DFT results

r2SCAN predicts that an O atom (neighbours Ga at 1.85 Å (which has 3 O), Ga at 1.90 Å (4 O), In at 2.19 Å (5 O); 3.07 Å from the defect) at an O vacancy (charge +1; the missing O was bonded to 1 In, 1 Ga and 2 Zn; nearest metals Ga at 1.9 Å, Zn at 2.2 Å, Zn at 2.3 Å, In at 2.5 Å and Zn at 3.3 Å) in amorphous InGaZnO4 (remark: not checked against measurements; a learned potential made the glass; it may ionize in a larger cell; this form is never the stable one in HSE06) has an isotropic component of the ¹⁷O hyperfine tensor of -68.2 MHz, a principal ¹⁷O hyperfine coupling constant of smallest magnitude of -60.6 MHz, a principal value of A(¹⁷O) with the second-largest magnitude of -60.7 MHz and a ¹⁷O hyperfine principal value (largest in magnitude) of -83.2 MHz.